Computed values

Compound & Case & Theory & Remark & Result \\
\hline
amorphous InGaZnO4 & interstitial H (charge 0; as H on metal; nearest metals Zn at 1.8 Å, Zn at 2.3 Å, In at 3.2 Å, Ga at 3.2 Å and In at 3.3 Å) & HSE06 hybrid DFT & not checked against measurements; a learned potential made the glass; the structure isn't a minimum in HSE06 & energy relative to the mean of the two neighbouring charge states (positive if this form is never stable, counting only the hydride at -1) 1.97 eV \\
am-Ga$_2$O$_3$ & O vacancy (charge +1; the missing O was bonded to 3 Ga; nearest metals Ga at 1.7 Å, Ga at 2.1 Å, Ga at 2.4 Å, Ga at 2.6 Å and Ga at 3.3 Å) & HSE06 hybrid DFT & not checked against measurements; a learned potential made the glass & energy relative to the mean of the two neighbouring charge states (positive if this form is never stable) 0.53 eV \\
In-Ga-Zn oxide (amorphous, 1:2:1 metal atomic ratio) & interstitial H (charge 0; as H on metal; nearest metals Ga at 1.7 Å, Ga at 2.7 Å, In at 2.9 Å, Ga at 3.0 Å and Ga at 3.1 Å) & HSE06 hybrid DFT & not checked against measurements; a learned potential made the glass & energy relative to the mean of the two neighbouring charge states (positive if this form is never stable, counting only the hydride at -1) 2.36 eV \\